Calculated properties

Calculations on a neutral Cs-on-K antisite defect (CsK) (next to 2 Br and 4 I) in CsK2RbI2Br2 (space group I-4m2) (pure-element reservoirs, 32-atom supercell) with MACE-MPA-0+D3(BJ) (machine-learned potential) yield a ΔEf of 0.0 eV. With DFT-PBE, we obtain for a neutral P-on-Ga antisite defect (PGa) (next to 1 As and 3 P) in In2Ga3P2As3 (space group Cm) (pure-element reservoirs, 30-atom supercell) (remark: doubtful: it includes the strain energy of another functional's geometry) a ΔEf of 2.3 eV.